lautite (CuAsS) (space group Pnma, No. 62), (001) slab, t$_{film}$ = 8.1 Å
functional: GGA-PBEsol
electron work function: 4.92 eV

Ni2SeTe (space group R3m), sheet, 2 layers
functional: PBE+D3(BJ)
remark: doubtful
electron work function: 4.88 eV